First-principles data

[B3LYP-D4/C-PCM] Zr-O acid hydrolysis TS with H₃O⁺ in water, Zr(OH)₃-OZr(OH)₃ cluster model of ZrO₂, 1 further explicit water, etchant at 1 mol/L, hydrolysis; at this point: Zr-O breaks: Zr-O distance (bond to the leaving group) = 3.061 Å, magnitude of the imaginary frequency = 106 cm-1
[B3LYP-D4/C-PCM] the third transition state in the aqueous cleavage of the Zr-O bond of Zr(OH)3-OZr(OH)3 (a cluster model of ZrO2) by HF2⁻, 2 further explicit waters, etchant at 1 mol/L, a path on which the metal first binds the new group; at this point: H transfer: Zr-O distance (bond to the leaving group) = 2.142 Å, magnitude of the imaginary frequency = 1326 cm-1
[B3LYP-D4/C-PCM] second intermediate in Zr–O bond cleavage of Zr(OH)₃-OZr(OH)₃ (ZrO₂ cluster model) by HF in water, 4 further explicit waters, etchant at 1 mol/L, a path on which the metal first binds the new group; at this point: with the bond whole and a new group other than water on the metal: Zr-O distance (bond to the leaving group) = 2.202 Å, Zr-F distance (new bond) = 2.027 Å, angle between the new bond and the bond to the leaving group = 83 degrees
[B3LYP-D4/C-PCM] intermediate 3 for the H₃PO₄-mediated scission of the Zr–O bond in Zr(OH)₃–OZr(OH)₃ (model cluster for ZrO₂) in water, no further explicit waters, etchant at 1 mol/L, a path on which the metal first binds the new group; at this point: with the bond whole and a new group other than water on the metal: Zr-O distance (bond to the leaving group) = 2.293 Å